Calculated properties

Within PBEsol, As at the P position (As<sub>P</sub>) in HgNaO<sub>4</sub>P in Cmcm (1 out of 4) is found to have an energy of substitution of 3.90 eV. The (010) face of Al<sub>5</sub>AuIrLa in Imm2 (t<sub>film</sub> = 11.0 Å) was studied in r2SCAN, where its electronic density of states near the Fermi level (within about 0.2 eV) equals 0.383 states/eV per atom. Within HSE03, CuGaY<sub>4</sub>Zn<sub>2</sub> in R-3m is found to have an electronic density of states near the Fermi level (within about 0.2 eV) of 0.711 states/eV per atom. TiNbAlN in P-6m2 was studied in PBEsol, where its bulk modulus K equals 182 GPa. Li at the Cu position (Li<sub>Cu</sub>) in B<sub>2</sub>CuRh<sub>5</sub>Sc<sub>2</sub> in P4/mbm (1 out of 4) was studied in PET-OMat-S (machine-learned potential), where its energy of substitution equals -0.27 eV. Within PBEsol, the (110) face of GeMn<sub>2</sub>Ta in Fm-3m (t<sub>film</sub> = 4.2 Å) is found to have an electron work function of 4.36 eV. Ca2NiZn7 in P-4m2 was studied in r²SCAN+rVV10 (remark: doubtful), where its electronic density of states near the Fermi level (within about 0.4 eV) equals 0.428 states/eV per atom. Within HSE06, a neutral vacant O site (Va<sub>O</sub>) in AlHO<sub>4</sub>Sr<sub>3</sub> in I4/mcm (36-atom cell, μ<sub>i</sub> = μ<sub>i</sub>(pure element)) (remark: doubtful: it includes the strain energy of another functional's geometry) is found to have an E<sub>f</sub> of 6.32 eV.